Calculations on Au2GeSSe2 [Cmc2_1, no. 36] with r2SCAN yield a directionally averaged hole effective mass (harmonic mean) of 0.773 m₀.

Calculations on Ba4SnSiSe8 [Pm, no. 6] with r2SCAN (remark: doubtful) yield a directionally averaged hole effective mass (harmonic mean) of 0.474 m₀.

Calculations on Na2TlNbO4 [I-42m, no. 121] with PBEsol yield a directionally averaged hole effective mass (harmonic mean) of 2.032 m₀.

Calculations on YAgTeSe [Cmm2, no. 35] with WC yield a directionally averaged hole effective mass (harmonic mean) of 0.455 m₀.